Q: What does HSE12 give for the (010) surface of Pd3Te2 [Ibam] (5.5 Å film)?
A: The E$_{vac}$ − E$_{F}$ is 4.79 eV.

Q: What does r2SCAN give for a (100)-oriented surface of GdPd$_{2}$Si [Pnma, no. 62] (t$_{film}$ = 11.0 Å)?
A: The E$_{vac}$ − E$_{F}$ is 4.43 eV.

Q: What does HSE06 give for a (010)-oriented surface of PtSi$_{2}$ [Pnnm, no. 58] (t$_{film}$ = 12.0 Å)?
A: The E$_{vac}$ − E$_{F}$ is 4.75 eV.

Task: estimate the LDA result for a (100)-oriented surface of SrMg$_{2}$SnSi [I4mm, no. 107] (t$_{film}$ = 9.2 Å).
Answer: E$_{vac}$ − E$_{F}$ 3.00 eV

Q: What does WC give for the (101) surface of Mg3RhAg2 [P4/mmm] (9.1 Å film)?
A: The E$_{vac}$ − E$_{F}$ is 3.44 eV.

Q: What does HSE06 give for the (100) surface of Ba2AuSe [Pmmn] (9.1 Å film)?
A: The E$_{vac}$ − E$_{F}$ is 2.37 eV.

Task: estimate the HISS+SOC result for a (100)-oriented surface of IrPdGe$_{2}$ [Pmn2$_{1}$, no. 31] (t$_{film}$ = 5.4 Å).
Answer: E$_{vac}$ − E$_{F}$ 4.78 eV

Task: estimate the r2SCAN result for a (10-10) film of Ni6Zn2Ge (about 12 Å thick (on the ordered crystal's own axes), with Pt for the outermost Ni).
Answer: E$_{vac}$ − E$_{F}$ 5.08 eV

Q: What does SCAN+rVV10 give for a (10-10)-oriented film of MgScCu$_{2}$ (film thickness ~11 Å, plane indexed on the ordered lattice, Au replacing the outermost Cu atoms)?
A: The E$_{vac}$ − E$_{F}$ is 4.18 eV.

Task: estimate the mBEEF result for a (110)-oriented surface of Zr$_{3}$Fe$_{2}$Cu [P4/mmm, no. 123] (t$_{film}$ = 8.8 Å).
Answer: E$_{vac}$ − E$_{F}$ 3.96 eV

Task: estimate the PBEsol+SOC result for a (11-20)-oriented surface of SmCuO$_{2}$ [R-3m, no. 166] (t$_{film}$ = 3.6 Å).
Answer: E$_{vac}$ − E$_{F}$ 3.84 eV

Q: What does SOGGA give for a (001)-oriented surface of rock-salt cadmium oxide (t$_{film}$ = 16.5 Å) (remark: doubtful)?
A: The E$_{vac}$ − E$_{F}$ is 4.87 eV.